DFT results

Ge6Te5S, nanosheet by SevenNet-0 (machine-learned potential) => mixing enthalpy ΔH_mix with respect to GeTe and GeS in the same 2D structure 11.05 meV atom⁻¹